DFT results

an isolated system of one neutral strontium atom and one neutral thallium atom (for the lowest-energy unrestricted determinant found) was studied in scalar-relativistic r²SCAN, where its number of excess majority-spin electrons at a distance of 1.4 Å equals 1, its number of excess majority-spin electrons at a distance of 1.5 Å equals 3, its number of excess majority-spin electrons at a distance of 1.6 Å equals 3, its number of excess majority-spin electrons at a distance of 1.8 Å equals 3, its number of excess majority-spin electrons at a distance of 2 Å equals 3 and its number of excess majority-spin electrons at a distance of 2.2 Å equals 3. Within transition-state theory on ωB97M-V//r²SCAN+rVV10, the reaction O-[C6H15Si]* + Ru(EtCp)2 → O-Ru(EtCp)* + [C6H15Si]EtCp (Ru(EtCp)2 = bis(ethylcyclopentadienyl)ruthenium) at a full inhibitor layer of butyl(dimethylamino)dimethylsilane (bound by SiMe2(nBu)(NMe2) + H* → SiC6H15* + C2H7N; 2.1 per nm²) on OH-terminated amorphous SiO2 (4.1 OH nm⁻²) (at a gas pressure of 10 Pa, in a 1.45 nm² simulation cell) (remark: not checked against measurements; from a constrained structure, not a true saddle; one patch of a glass that a learned potential made; the slab has a lower form; with estimated vibrations) is found to have a log10 of the rate constant from the adsorbed state in s⁻¹ at 250 °C of -32.2. Within r²SCAN + Boltzmann transport with a constant relaxation time, ZrIn2 [I41/amd] (r2SCAN structure) (remark: this method missed its lab check on Hall coefficients for a constant mean free path; a component's sign depends on the scattering that is assumed) is found to have a low-field ordinary Hall constant at 295 K for a field applied along the a direction (positive if hole-like) of 2.69 ×10⁻¹⁰ m³/C, a low-field ordinary Hall coefficient RH at 295 K for B ∥ c of -1.71 ×10⁻¹⁰ m³/C and an ordinary RH at 295 K (low-field limit, directional average, negative if electron-like) of 1.22 ×10⁻¹⁰ m³/C. Within rev-vdW-DF2, the reaction Al(Me-amd)Cl* → Al(Me-amd)* + Cl* on Al/Ni-terminated NiAl(110) (Me-amd: N,N'-dimethylacetamidinate) (remark: this method puts whole depositions too far uphill) is found to have a reaction energy at infinite separation of the adsorbed species of 0.57 eV. Within DFT (PBEsol), the band of the symmetric C-H stretch of CH3 bonded to C (one mode per cell) at the reacting site after the step EtSH → SEt* + H* (EtSH dissociates at a bond to H) on Cu(111) with no preadsorbed species (0.9 nm² supercell) (remark: not checked against measurements; the product may have lower forms) is found to have an integrated IR absorption intensity per cell, polarised along the surface normal of 0.7 km/mol. The Mg_Hf defect in ordered Hf0.5Zr0.5O2 [Pc] (spin magnetic moments of 0 and 1 μB in charge states 0 and -1, respectively) was studied in DFT (r2SCAN) (remark: the same atoms are lower as another defect; one charge is never the lowest (negative U); one vibration describes it poorly; from an extrapolated curve; such values missed their lab check), where its Huang–Rhys S of the final charge state 0 after a vertical transition at the geometry of charge state -1 equals 28 and its Huang–Rhys S of the final charge state -1 after a vertical transition at the geometry of charge state 0 equals 120. Within DFT (PBEsol), the band of the antisymmetric Si-H stretch of SiH3 bonded to N (one mode per cell) at the reacting site after the step N-H* + SiH3(NiPr2) → N-SiH3* + HNiPr2 on β-Si3N4(0001) with 6.0 NH2/nm² and 6.0 NH/nm² (1.5 nm² supercell) (remark: the product may have lower forms) is found to have a mean bond distance of the stretching bonds of 1.506 Å. Within CCSD(T)//PBE0-D3(BJ), the gas-phase reaction Bi(OiPr)3 → BiH(OiPr)2 + Me2CO (remark: not checked against measurements) is found to have a molar enthalpy of reaction, Δ_rH_m, at 298 K of 99.8 kJ mol⁻¹. the reaction Ru(Me-amd)2* → Ru(CH3NC(CH3)NCH2)(Me-amd)* + H* on Ru/Si-terminated CsCl-type RuSi(110) (Me-amd: N,N'-dimethylacetamidinate) was studied in RPBE//rev-vdW-DF2 (remark: this method puts whole depositions too far uphill), where its reaction energy at infinite separation of the adsorbed species equals 0.59 eV. The K_C defect in 3C-silicon carbide (1E20 defects/cc, defect charge +3, free-carrier scattering off) was studied in PBEsol (partly with r²SCAN force constants) + T-matrix and Boltzmann transport (remark: the same calculation in r2SCAN missed its lab check on dopants that give free carriers; from a small supercell, whose images affect the defect strongly), where its ⟨τph-def⁻¹⟩ at 2 THz (mass difference only) equals 0.075 ns⁻¹, its ⟨τph-def⁻¹⟩ at 3 THz (mass difference only) equals 0.44 ns⁻¹, its ⟨τph-def⁻¹⟩ at 4 THz (mass difference only) equals 1.7 ns⁻¹, its ⟨τph-def⁻¹⟩ at 6 THz (mass difference only) equals 18 ns⁻¹, its ⟨τph-def⁻¹⟩ at 8 THz (mass difference only) equals 58 ns⁻¹ and its ⟨τph-def⁻¹⟩ at 12 THz (mass difference only) equals 25 ns⁻¹. Within rev-vdW-DF2, CHCHCHCHCH/CoSi2(111) (Si-terminated) is found to have a d_min(C–Si), adsorbate C to surface Si of 1.82 Å, a d_min(C–Co), adsorbate C to surface Co of 2.01 Å and a r_max(C–C), adsorbate-internal bonds of 1.47 Å. Within optB88-vdW//rev-vdW-DF2, the reaction Ru(CH3)Cl(CO)3* → RuCl(CO)3* + CH3* on Ru(0001) (remark: this method puts whole depositions too far uphill) is found to have a reaction energy at infinite separation of the adsorbed species of -0.70 eV.